First-principles data

RPBE//rev-vdW-DF2 predicts that *SiCl2N(C(CH3)(NCH3))(CH3) → *SiClN(C(CH3)(NCH3))(CH3) + *Cl on CoSi2(110) (Co/Si-term.) has an energy barrier for the surface reaction from the adsorbed initial state of 0.16 eV.